compound; symmetry; functional; remark; maximum local magnetic moment [μ_B]; J_s [T]; magnitude of the spin polarization at the Fermi level [%]; energy advantage of parallel spin alignment over the best alternative arrangement [meV per magnetic atom]
LiMnOs3; P2/c; DFT-r2SCAN; -; 3.70; 0.00; 0.00; -272
Fe2Al2Si3; C2/m; DFT-r2SCAN; the magnetic order is undecided; 0.19; 0.00; 0.00; 0.0